{"formula": "TbFeO3", "sg": "Pnma", "xc": "r2SCAN+U", "rms displacement at 298 K (O, a) [Å]": 0.073, "rms displacement at 298 K (O, b) [Å]": 0.077, "rms displacement at 298 K (O, c) [Å]": 0.075}
{"formula": "K2SiO2(NH2)2", "sg": "P2_1/c", "xc": "r2SCAN meta-GGA", "rms displacement at 298 K (H, a) [Å]": 0.192, "rms displacement at 298 K (H, b) [Å]": 0.198, "rms displacement at 298 K (H, c) [Å]": 0.171}
{"formula": "Rb6AlSb3", "sg": "P2_1/m", "xc": "r2SCAN+rVV10", "rms displacement at 298 K (Rb, a) [Å]": 0.191, "rms displacement at 298 K (Rb, b) [Å]": 0.175, "rms displacement at 298 K (Rb, c) [Å]": 0.182, "rms displacement at 298 K (Al, a) [Å]": 0.138, "rms displacement at 298 K (Al, b) [Å]": 0.129, "rms displacement at 298 K (Al, c) [Å]": 0.134}
{"formula": "Ag2PbO2", "sg": "C2/c", "xc": "r2SCAN meta-GGA", "rms displacement at 298 K (O, a) [Å]": 0.110, "rms displacement at 298 K (O, b) [Å]": 0.141, "rms displacement at 298 K (O, c) [Å]": 0.117}
{"formula": "YNi4Si", "sg": "Cmmm", "xc": "r2SCAN meta-GGA", "rms displacement at 298 K (Si, a) [Å]": 0.079, "rms displacement at 298 K (Si, b) [Å]": 0.066, "rms displacement at 298 K (Si, c) [Å]": 0.064}
{"formula": "scheelite-type SrZnF4", "xc": "r2SCAN meta-GGA", "rms displacement at 298 K (Sr, c) [Å]": 0.091, "rms displacement at 298 K (Sr, perpendicular to c) [Å]": 0.102, "rms displacement at 298 K (Zn, c) [Å]": 0.132, "rms displacement at 298 K (Zn, perpendicular to c) [Å]": 0.102, "rms displacement at 298 K (F, c) [Å]": 0.132, "rms displacement at 298 K (F, perpendicular to c) [Å]": 0.142}
{"formula": "La3CdAlS7", "sg": "P63", "xc": "r2SCAN meta-GGA", "rms displacement at 298 K (S, c) [Å]": 0.100, "rms displacement at 298 K (S, perpendicular to c) [Å]": 0.095}
{"formula": "Sr2Ga2S5", "sg": "Pbca", "xc": "r2SCAN meta-GGA", "rms displacement at 298 K (Sr, a) [Å]": 0.101, "rms displacement at 298 K (Sr, b) [Å]": 0.124, "rms displacement at 298 K (Sr, c) [Å]": 0.106, "rms displacement at 298 K (Ga, a) [Å]": 0.100, "rms displacement at 298 K (Ga, b) [Å]": 0.096, "rms displacement at 298 K (Ga, c) [Å]": 0.096}
{"formula": "AgAlSe2", "sg": "P4_2/m", "xc": "r2SCAN+rVV10", "rms displacement at 298 K (Ag, c) [Å]": 0.294, "rms displacement at 298 K (Ag, perpendicular to c) [Å]": 0.198, "rms displacement at 298 K (Al, c) [Å]": 0.133, "rms displacement at 298 K (Al, perpendicular to c) [Å]": 0.163, "rms displacement at 298 K (Se, c) [Å]": 0.155, "rms displacement at 298 K (Se, perpendicular to c) [Å]": 0.157}
{"formula": "YWB4", "sg": "Pbam", "xc": "r2SCAN meta-GGA", "rms displacement at 298 K (Y, a) [Å]": 0.053, "rms displacement at 298 K (Y, b) [Å]": 0.053, "rms displacement at 298 K (Y, c) [Å]": 0.052, "rms displacement at 298 K (W, a) [Å]": 0.041, "rms displacement at 298 K (W, b) [Å]": 0.041, "rms displacement at 298 K (W, c) [Å]": 0.042}
{"formula": "podlesnoite (BaCa2(CO3)2F2)", "xc": "r2SCAN meta-GGA", "rms displacement at 298 K (C, a) [Å]": 0.091, "rms displacement at 298 K (C, b) [Å]": 0.086, "rms displacement at 298 K (C, c) [Å]": 0.083, "rms displacement at 298 K (O, a) [Å]": 0.100, "rms displacement at 298 K (O, b) [Å]": 0.118, "rms displacement at 298 K (O, c) [Å]": 0.092}
{"formula": "ordered Mg0.4Cd0.6Te0.2S0.8", "sg": "I-4m2", "xc": "r2SCAN+rVV10", "rms displacement at 298 K (Mg, c) [Å]": 0.126, "rms displacement at 298 K (Mg, perpendicular to c) [Å]": 0.116, "rms displacement at 298 K (Cd, c) [Å]": 0.139, "rms displacement at 298 K (Cd, perpendicular to c) [Å]": 0.137, "rms displacement at 298 K (Te, c) [Å]": 0.123, "rms displacement at 298 K (Te, perpendicular to c) [Å]": 0.135}
{"formula": "Ca3Al3N5", "sg": "P-1", "xc": "r2SCAN meta-GGA", "rms displacement at 298 K (Ca, a) [Å]": 0.090, "rms displacement at 298 K (Ca, b) [Å]": 0.094, "rms displacement at 298 K (Ca, c) [Å]": 0.080, "rms displacement at 298 K (Al, a) [Å]": 0.062, "rms displacement at 298 K (Al, b) [Å]": 0.067, "rms displacement at 298 K (Al, c) [Å]": 0.063}
{"formula": "inverse spinel CuGa2O4", "sg": "Imma", "xc": "r2SCAN meta-GGA", "rms displacement at 298 K (Cu, a) [Å]": 0.064, "rms displacement at 298 K (Cu, b) [Å]": 0.063, "rms displacement at 298 K (Cu, c) [Å]": 0.077, "rms displacement at 298 K (Ga, a) [Å]": 0.062, "rms displacement at 298 K (Ga, b) [Å]": 0.059, "rms displacement at 298 K (Ga, c) [Å]": 0.065}
{"formula": "KNaTe", "sg": "Pnma", "xc": "r2SCAN+rVV10", "rms displacement at 298 K (Te, a) [Å]": 0.133, "rms displacement at 298 K (Te, b) [Å]": 0.125, "rms displacement at 298 K (Te, c) [Å]": 0.137}
{"formula": "SrCa2O3", "sg": "P-3m1", "xc": "r2SCAN meta-GGA", "rms displacement at 298 K (Sr, c) [Å]": 0.074, "rms displacement at 298 K (Sr, perpendicular to c) [Å]": 0.070, "rms displacement at 298 K (Ca, c) [Å]": 0.072, "rms displacement at 298 K (Ca, perpendicular to c) [Å]": 0.074, "rms displacement at 298 K (O, c) [Å]": 0.080, "rms displacement at 298 K (O, perpendicular to c) [Å]": 0.080}
{"formula": "Bi6MnTe10", "sg": "R-3m", "xc": "r2SCAN+rVV10", "rms displacement at 298 K (Bi, c) [Å]": 0.134, "rms displacement at 298 K (Bi, perpendicular to c) [Å]": 0.111, "rms displacement at 298 K (Mn, c) [Å]": 0.135, "rms displacement at 298 K (Mn, perpendicular to c) [Å]": 0.117, "rms displacement at 298 K (Te, c) [Å]": 0.117, "rms displacement at 298 K (Te, perpendicular to c) [Å]": 0.104}
{"formula": "CaCuSF", "sg": "P4/nmm", "xc": "r2SCAN meta-GGA", "rms displacement at 298 K (Ca, c) [Å]": 0.092, "rms displacement at 298 K (Ca, perpendicular to c) [Å]": 0.087, "rms displacement at 298 K (Cu, c) [Å]": 0.132, "rms displacement at 298 K (Cu, perpendicular to c) [Å]": 0.130, "rms displacement at 298 K (S, c) [Å]": 0.090, "rms displacement at 298 K (S, perpendicular to c) [Å]": 0.089}
{"formula": "Mg3Ta2O8", "sg": "Cmce", "xc": "r2SCAN meta-GGA", "rms displacement at 298 K (O, a) [Å]": 0.081, "rms displacement at 298 K (O, b) [Å]": 0.083, "rms displacement at 298 K (O, c) [Å]": 0.080}
{"formula": "CuMnCrS4", "sg": "Imma", "xc": "r2SCAN meta-GGA", "rms displacement at 298 K (Cr, a) [Å]": 0.076, "rms displacement at 298 K (Cr, b) [Å]": 0.072, "rms displacement at 298 K (Cr, c) [Å]": 0.075, "rms displacement at 298 K (S, a) [Å]": 0.079, "rms displacement at 298 K (S, b) [Å]": 0.078, "rms displacement at 298 K (S, c) [Å]": 0.079}
{"formula": "ScMnGe", "sg": "P-62m", "xc": "r2SCAN meta-GGA", "rms displacement at 298 K (Sc, c) [Å]": 0.076, "rms displacement at 298 K (Sc, perpendicular to c) [Å]": 0.080, "rms displacement at 298 K (Mn, c) [Å]": 0.090, "rms displacement at 298 K (Mn, perpendicular to c) [Å]": 0.076, "rms displacement at 298 K (Ge, c) [Å]": 0.071, "rms displacement at 298 K (Ge, perpendicular to c) [Å]": 0.080}
{"formula": "CeB4O6(OH)2Cl", "sg": "Cc", "xc": "r2SCAN+U", "rms displacement at 298 K (Ce, a) [Å]": 0.076, "rms displacement at 298 K (Ce, b) [Å]": 0.069, "rms displacement at 298 K (Ce, c) [Å]": 0.075, "rms displacement at 298 K (H, a) [Å]": 0.205, "rms displacement at 298 K (H, b) [Å]": 0.170, "rms displacement at 298 K (H, c) [Å]": 0.160}
{"formula": "Sr3(BO3)As", "sg": "P6_3/mmc", "xc": "r2SCAN meta-GGA", "rms displacement at 298 K (Sr, c) [Å]": 0.093, "rms displacement at 298 K (Sr, perpendicular to c) [Å]": 0.089, "rms displacement at 298 K (B, c) [Å]": 0.093, "rms displacement at 298 K (B, perpendicular to c) [Å]": 0.070, "rms displacement at 298 K (As, c) [Å]": 0.088, "rms displacement at 298 K (As, perpendicular to c) [Å]": 0.098}
{"formula": "Na4ScSbO6", "sg": "C2", "xc": "r2SCAN meta-GGA", "rms displacement at 298 K (Sb, a) [Å]": 0.056, "rms displacement at 298 K (Sb, b) [Å]": 0.056, "rms displacement at 298 K (Sb, c) [Å]": 0.063, "rms displacement at 298 K (O, a) [Å]": 0.075, "rms displacement at 298 K (O, b) [Å]": 0.074, "rms displacement at 298 K (O, c) [Å]": 0.077}
{"formula": "Ba2CaC6O6N6", "sg": "R-3", "xc": "r2SCAN meta-GGA", "rms displacement at 298 K (Ba, c) [Å]": 0.123, "rms displacement at 298 K (Ba, perpendicular to c) [Å]": 0.087, "rms displacement at 298 K (Ca, c) [Å]": 0.103, "rms displacement at 298 K (Ca, perpendicular to c) [Å]": 0.097, "rms displacement at 298 K (C, c) [Å]": 0.114, "rms displacement at 298 K (C, perpendicular to c) [Å]": 0.082}
{"formula": "ordered CuInTe0.5S1.5", "sg": "C2", "xc": "r2SCAN meta-GGA", "rms displacement at 298 K (Te, a) [Å]": 0.103, "rms displacement at 298 K (Te, b) [Å]": 0.099, "rms displacement at 298 K (Te, c) [Å]": 0.105, "rms displacement at 298 K (S, a) [Å]": 0.103, "rms displacement at 298 K (S, b) [Å]": 0.102, "rms displacement at 298 K (S, c) [Å]": 0.102}
{"formula": "SrMnSbO6", "sg": "P312", "xc": "r2SCAN+U", "rms displacement at 298 K (O, c) [Å]": 0.105, "rms displacement at 298 K (O, perpendicular to c) [Å]": 0.099}
{"formula": "K2Se2O7", "sg": "C2/c", "xc": "r2SCAN meta-GGA", "rms displacement at 298 K (O, a) [Å]": 0.163, "rms displacement at 298 K (O, b) [Å]": 0.166, "rms displacement at 298 K (O, c) [Å]": 0.168}
{"formula": "Ce(HCO2)3", "sg": "R3m", "xc": "r2SCAN+U", "rms displacement at 298 K (Ce, c) [Å]": 0.074, "rms displacement at 298 K (Ce, perpendicular to c) [Å]": 0.079, "rms displacement at 298 K (H, c) [Å]": 0.124, "rms displacement at 298 K (H, perpendicular to c) [Å]": 0.250, "rms displacement at 298 K (C, c) [Å]": 0.093, "rms displacement at 298 K (C, perpendicular to c) [Å]": 0.122}
{"formula": "NiF3", "sg": "R-3", "xc": "r2SCAN+U", "rms displacement at 298 K (Ni, c) [Å]": 0.069, "rms displacement at 298 K (Ni, perpendicular to c) [Å]": 0.073, "rms displacement at 298 K (F, c) [Å]": 0.099, "rms displacement at 298 K (F, perpendicular to c) [Å]": 0.095}
{"formula": "NaSi2N3", "sg": "Cmc2_1", "xc": "r2SCAN meta-GGA", "rms displacement at 298 K (Na, a) [Å]": 0.090, "rms displacement at 298 K (Na, b) [Å]": 0.092, "rms displacement at 298 K (Na, c) [Å]": 0.089, "rms displacement at 298 K (Si, a) [Å]": 0.051, "rms displacement at 298 K (Si, b) [Å]": 0.052, "rms displacement at 298 K (Si, c) [Å]": 0.050}
{"formula": "ScGeSbO6", "sg": "P4_2nm", "xc": "r2SCAN meta-GGA", "rms displacement at 298 K (Sc, c) [Å]": 0.053, "rms displacement at 298 K (Sc, perpendicular to c) [Å]": 0.066, "rms displacement at 298 K (Ge, c) [Å]": 0.048, "rms displacement at 298 K (Ge, perpendicular to c) [Å]": 0.056, "rms displacement at 298 K (Sb, c) [Å]": 0.045, "rms displacement at 298 K (Sb, perpendicular to c) [Å]": 0.052}